Calculated properties

| crystal | space group | functional | result |
|---|---|---|---|
| LaIrGe | Pnma | r2SCAN | permittivity at 633 nm (ε1) 1.6; permittivity at 633 nm (ε2) 14 |
| monoclinic PtNi3Cr | C2/m, No. 12 | r2SCAN | states at Fermi level with spin-orbit coupling 1.00 per eV per atom; cohesive energy with spin-orbit coupling 4.55 eV/atom |
| monoclinic TiKCsS3 | C2/c, No. 15 | r²SCAN+rVV10 | band centre from the valence band top (filled shells, S 3p) -1.89 eV |
| tetragonal GaZnPt | P4/nmm, No. 129 | r2SCAN | formation energy -0.53 eV per atom |